DFT results

formula & space group & method & remark & magnetic moment [μB/atom] \\
\hline
Ba2CeReO6 & C2/m & r2SCAN+U & - & 0.0 \\
NaSnO(AsO$_4$) & C2/c & DFT (PBE) & - & 0.0 \\
Ho3Ir2Cu4Si6 & I4/mmm & DFT (r2SCAN) & 4f moments left out & 0.0 \\
NaCoGeO$_4$ & P2/c & DFT (r2SCAN) & - & 0.0 \\
Li$_2$C$_2$O$_4$ & P2$_1$/c & r2SCAN+rVV10 & - & 0.0 \\
CsH & Pm$\bar{3}$m & r2SCAN+rVV10 & - & 0.0 \\
InCl$_3$ & C2/m & DFT (PBE) & - & 0.0 \\
TaVH$_2$Se$_4$ & Pm & r2SCAN+rVV10 & - & 0.0 \\